Computed values

optB86b-vdW on r2SCAN geometries gives Si diffusing by the vacancy mechanism in HfC in No. 225 (on C's site, paired with a vacancy of C) (remark: not checked against measurements; activation energies built on it missed their lab check) a migration barrier (in all three dimensions) of 3.09 eV and a top of the highest hop in which the guest moves (above the lowest guest-vacancy pair) of 2.98 eV. rev-vdW-DF2 predicts that the band of the O-H stretch of hydrogen-bonded OH bonded to two Al (the lower in wavenumber of 2 such; 3 modes per cell) at the reacting site before the step O-SiMe3* + ZnEt2 → O-ZnEt* + SiMe3Et (earlier: SiMe3(NMe2) binds at O-H and loses NMe2 as HNMe2) on hydroxylated α-Al2O3(0001) surface with 15.3 bridging OH groups per nm² (1.4 nm² cell) (remark: not checked against measurements) has an infrared intensity (per cell, field normal to the surface) of 4.8 km/mol. TASK gives a P vacancy near the interface of pseudomorphic In0.5Ga0.5P on GaAs(001) (3.5 Å into the In0.5Ga0.5P from interface 1, at a site bonded to 2 Ga + 2 In) (remark: one site in one model; includes a wider rearrangement of the stack; not converged with the cell's size; the same calculation in HSE06 missed its lab check) a transition level above valence band of GaAs (-1/-3) of 1.34 eV. DFT-r2SCAN gives CaO in No. 225 (in tension along [100], other stresses relaxed) (remark: past the first instability in r2SCAN) a strain energy (at 10% tensile strain) of 58.5 meV/atom, a strain energy (at 12.5% tensile strain) of 83.0 meV/atom, a strain energy (at 15% tensile strain) of 108.8 meV/atom, a strain energy (at 17.5% tensile strain) of 135.2 meV/atom, a strain energy (at 20% tensile strain) of 161.6 meV/atom and a strain energy (at 22.5% tensile strain) of 187.5 meV/atom. r2SCAN+rVV10 predicts that the band of the bend of NH bonded to three Hf (mixed with the twist of NH2 bonded to two Hf; bend of OH bonded to three Hf; the lower in wavenumber of 2 such; 2 modes per cell) at the reacting site after the step N-H* + HfCl4 → N-HfCl3* + HCl on aminated monoclinic-phase HfO2(001) surface with 3.8 nm⁻² bridging NH2 plus 3.8 nm⁻² bridging OH (1.1 nm² cell) (remark: such values missed their lab check in r2SCAN+rVV10; the product may have lower forms) has a harmonic wavenumber of the band's lowest mode of 709 cm-1 and a harmonic wavenumber of the band's highest mode of 715 cm-1. TASK on r2SCAN geometries predicts that BAs (F-43m) with Si on 3.12% of the As sites (1.1×10²¹ cm⁻³) (periodic array of neutral dopants, at the undoped r2SCAN lattice, no spin-orbit coupling) (remark: not checked against measurements) has a Fermi level below the valence band edge (undoped host with as many holes in jellium) of 0.440 eV. rev-vdW-DF2 predicts that a parallel bilayer of H-WTe2 on SnS2 in AbC AbA stacking (sites lettered from the bottom, anions in capitals, strained to a common lattice) (remark: not checked against measurements; rough, as the gap is nearly or fully closed) has a calculated band gap of 0.0 eV. G0W0@ωB97X-D3(BJ)//ωB97X-D3(BJ) predicts that gaseous Ga(NEt2)2 (name: bis(diethylamido)gallium) (remark: not checked against measurements) has a binding energy of occupied level 13 (counted from the highest, with levels of like energy grouped) of 13.6 eV, a binding energy of occupied level 14 (counted from the highest, with levels of like energy grouped) of 14.2 eV, a binding energy of occupied level 15 (counted from the highest, with levels of like energy grouped) of 14.4 eV, a binding energy of occupied level 16 (counted from the highest, with levels of like energy grouped) of 15.3 eV, a binding energy of occupied level 17 (counted from the highest, with levels of like energy grouped) of 15.6 eV and a binding energy of occupied level 18 (counted from the highest, with levels of like energy grouped) of 15.9 eV. RPBE predicts that Ti_Sc at the CSL interface between Al3Sc(111) and wurtzite AlN(000-1) with N termination of the AlN (one solute atom per 1.16 nm², matched at 4:13 surface cells, rotated by 13.9°, AlN strained by 3.2% and 3.2%) (remark: the same calculation in r2SCAN missed its lab check; an idealized interface, with no sites tried inside the AlN; the conductor would break within itself first; the fracture surfaces are metastable) has a Rice-Wang change in the work of separation per solute atom (negative if embrittling) (solute on the Al3Sc fracture surface) of -0.23 eV. rev-vdW-DF2 gives the band of the Si-O stretch of OH bonded to Si (mixed with the motion of the slab's own bonds; the lower in wavenumber of 2 such; one mode per cell) at the reacting site before the step O-H* + O-MoOCl3* → (O)2MoOCl2* + HCl (earlier: MoOCl4 binds at O-H and loses Cl as HCl) on a-SiO2 terminated by OH at an areal density of 4.1 nm⁻² (1.5 nm² cell) (remark: such values missed their lab check in r2SCAN+rVV10; one small patch, and a learned potential made the glass) a harmonic wavenumber of 909 cm-1. HSE06 on r2SCAN geometries predicts that an O atom (bonded to 4 In; 3.13 Å from the defect) at interstitial H (charge +1; as a hydroxyl; nearest metals In at 2.6 Å, In at 2.7 Å, In at 2.8 Å, In at 2.9 Å and In at 2.9 Å) in amorphous form of In2O3 (remark: such values missed their lab check; a learned potential made the glass; the sign means little, as η is near 1) has a quadrupole coupling C_Q of ¹⁷O of -1.82 MHz. LAK on r2SCAN geometries predicts that an In atom (bonded to 5 O; 3.09 Å from the defect) at interstitial H (charge +1; as a hydroxyl; nearest metals Zn at 2.4 Å, In at 2.5 Å, Zn at 2.5 Å, In at 2.6 Å and Zn at 3.0 Å) in amorphous In-Zn-O with In:Zn = 1:3 (remark: such values missed their lab check, which had only other elements; a learned potential made the glass) has a quadrupole coupling C_Q of ¹¹⁵In of -272 MHz.